dimerized Si(100)-(2×1) with one terminal Si-H bond per dimer atom, etch step (*Si)SiBr3 → *SiBr + SiBr2(g) (SiBr2 leaving; once the site has reacted with 2 HBr), computational cell spanning 1.18 nm² in the surface plane; transition-state theory on rev-vdW-DF2//r²SCAN+rVV10 (remark: r2SCAN+rVV10 missed its lab check on barriers; the products lie above the transition state; the saddle may be that of another motion); log10 of the rate constant of crossing the barrier in s⁻¹ (25 °C): -7.5; log10 of the rate constant of crossing the barrier in s⁻¹ (250 °C): 1.3; log10 of the rate constant of crossing the barrier in s⁻¹ (600 °C): 6.1